HSE06 gives InSb$_{2}$S$_{4}$I (space group No. 12) a theoretical E$_{g}$^dir of 1.46 eV and a theoretical band gap with SOC of 1.27 eV.
BEEF-vdW against the same mixture relaxed again gives Al$_{4}$Au$_{6}$Ca (space group No. 187) (compare: mixture) a BEEF-vdW energy relative to the mixture of competing phases of 25 meV atom⁻¹.
r2SCAN+rVV10 predicts that ordered Hf$_{0.5}$Zr$_{1.5}$S$_{3}$(1 0 $\bar{1}$) surface (space group No. 12) has a surface formation energy of 0.74 J m-2.
HSE06 predicts that NiTeO$_{4}$ (space group No. 14) has an enthalpy of formation of -1.14 eV per atom.